First-principles data

Compound; Symmetry; System; Theory; Result; lab value
NiFe2; C2/m; -; PBEsol; total magnetic moment per atom 1.78 μB per atom; -
tetragonal rutile SnO2; -; (101) surface, 10.8 Å thick; r²SCAN+D3(BJ); electron affinity (EA) 6.18 eV; SnO2 (P42/mnm): electron affinity 4.8 eV
ordered CoTa1.5Nb1.5S6; P321; -; PET-OMat-S (machine-learned potential); bulk modulus K 80 GPa; -
Ni4As3Bi; Imm2; -; PBEsol; E_form -0.25 eV/atom; -